First-principles data

Formula	Symmetry	System	Theory	Remark	Result
InGa5AsSb5	P3m1	+2.4% uniaxial strain along [0001], other dimensions held	hybrid DFT (HSE06)	-	calculated smallest direct gap 0.380 eV
CH4P2S	P2_12_12, #18	at 0.5 GPa	r2SCAN+D3(BJ)	-	calculated smallest direct gap 1.491 eV
Ge2Sb2Se5	Cm, #8	uniaxial strain ε = +1% along [100]	HSEsol	doubtful: the cells may differ in a second way, such as a distortion that only some of them made, so their differences needn't come from the stated change	calculated smallest direct gap 0.287 eV
Cl4H2Si2	P2_1/c, #14	-	HSE06+D3	-	calculated smallest direct gap 5.853 eV
WSe3	P4/mbm	-	hybrid DFT (HSE06)	-	calculated smallest direct gap 1.217 eV
zinc aluminum gallium oxide (Zn4AlGaO7)	P6_3/mmc, #194	-3% equibiaxial strain in (0001)	LC-ωPBE	-	calculated smallest direct gap 8.703 eV
CH3Cl3Sn	Pnma, #62	at 3 GPa	HSE06+D3	-	calculated smallest direct gap 5.103 eV
Hg3Se3TeZn	Pm, #6	using the Cd3ZnSe3Te cell parameters	hybrid DFT (HSE06)	-	calculated smallest direct gap 0.374 eV
lead titanium oxide (PbTi3O7)	P2_1/m, #11	uniaxial strain ε = +3% along [010]	DFT-PBEsol	-	calculated smallest direct gap 2.391 eV
AuBr2ClNa2Rb2	P2/m, #10	-	PBEsol+SOC	-	calculated smallest direct gap 2.446 eV
MoS3SeW	-	2D sheet, uniaxial strain of -1% in the sheet plane, transverse to the shortest primitive vector	HISS	-	calculated smallest direct gap 2.281 eV; hole effective mass (harmonic mean over directions) 0.407 mₑ; strain energy per atom 1.387 meV/atom; σ_2D (uniaxial, tensile positive) -1.543 N/m
AlAs3Ga4Sb2	Imm2, #44	+0.75% equibiaxial strain in (100)	DFT-PBEsol	doubtful: the gap is so narrow that the bands may be crossed or inverted	calculated smallest direct gap 0.069 eV
In5S9Sb	P31m, #157	-	HSE06+D3(BJ)	-	calculated smallest direct gap 2.326 eV
CO2	Cc	-	WC	-	calculated smallest direct gap 7.321 eV
Cd4S3Te3Zn2	Cm, #8	-1% equibiaxial strain in (001)	DFT (r2SCAN)	-	calculated smallest direct gap 0.534 eV
strontium lead telluride (SrPb2Te3)	P-3m1, #164	-	SCAN+rVV10	-	calculated smallest direct gap 1.380 eV
SeO3	P-421c	-	DD-RSH-CAM	-	calculated smallest direct gap 6.730 eV
SnSi3O6	R3	on the lattice of SnGe3O6	hybrid DFT (HSE06)	-	calculated smallest direct gap 2.842 eV; hole effective mass (harmonic mean over directions) 0.620 mₑ
Ag4C4N4STe3	Pm, #6	+3% equibiaxial strain in (001)	evGW0@r2SCAN	-	calculated smallest direct gap 3.063 eV; median photon energy hν for optical transitions 6.884 eV
strontium scandium indium oxide (Sr2ScIn3O8)	R-3m, #166	-	GW (G0W0 from PBEsol)	-	calculated smallest direct gap 3.492 eV
yttrium indium gallium nitride (YInGaN3)	Imm2, #44	-	hybrid DFT (HSE06)	-	calculated smallest direct gap 1.793 eV
zinc lutetium aluminum sulfide (ZnLuAlS4)	I-4, #82	-	DSH	-	calculated smallest direct gap 4.420 eV
CaWO4	R-3m	on the lattice of CaUO4	hybrid DFT (HSE06)	-	calculated smallest direct gap 2.998 eV
SnPbMg2Se2Te2	P3m1	-	hybrid DFT (HSE06)	-	calculated smallest direct gap 1.893 eV; median photon energy hν for optical transitions 4.569 eV